the gas-phase reaction TaFCl4 → TaCl4 + F by PBE0-D3(BJ) → R(Ta-F_LG) in the reactant, LG = leaving group 1.870 angstrom, summed Wiberg-Mayer bond order to the departing ligand 0.81, relaxed bond force constant k_relaxed for the bond that dissociates 427 N/m, q_Bader(LG), reactant (LG = leaving group) -0.65 e, De (frozen fragment geometries) 582 kJ mol⁻¹
the gas-phase reaction Ta(NEt)F3 → Ta(NEt)F2 + F by PBE0-D3(BJ) → R(Ta-F_LG) in the reactant, LG = leaving group 1.872 angstrom, summed Wiberg-Mayer bond order to the departing ligand 0.78, relaxed bond force constant k_relaxed for the bond that dissociates 447 N/m, q_Bader(LG), reactant (LG = leaving group) -0.69 e, De (frozen fragment geometries) 643 kJ mol⁻¹